First-principles data

Crystal, Symmetry, System, Method, Remark, ΔH_f [eV atom⁻¹], experimental value
CrTi6C4Ge, P-6m2, -, DFT (PBE), -, -0.69, -
InS, I4/mcm, -, SCAN, doubtful: it includes the strain energy of another functional's geometry, -0.56, InS (Pnnm): formation enthalpy -33 kcal/mol (298 K)
InGaSb2, P3m1, -, DFT (PBEsol), -, -0.06, -
ferroelectric LiTaO3, R3c, -, SevenNet-l3i5+D3(BJ) (machine-learned potential), -, -2.76, "formation enthalpy -1419.2 kJ/mol (hexagonal, 298 K)"
Cu3CTe, Amm2, -, DFT (PBE), -, 0.60, -
Co3PdSi8, C2/m, -, RPBE, doubtful: it includes the strain energy of another functional's geometry, -0.30, -
Ni2SbTe2, P63/mmc, -, rev-vdW-DF2, -, -0.28, -
GaInBN3, P3m1, -, MACE-MPA-0 (machine-learned potential), -, -0.04, -
Si2CGe, P-4m2, -, MACE-MPA-0 (machine-learned potential), doubtful: it relaxed to a cell whose proportions differ from the given one's by over 8%, 0.19, -
HfTiSe4, P21/m, "P21/m site ordering, fraction of unlike pairs = 50%", SevenNet-0 (machine-learned potential), -, -1.13, -
In3AlGa2As6, P31m, -, PBE+D4, -, -0.21, -
InGaAl2N4, P1, -, DFT (r2SCAN), -, -0.95, -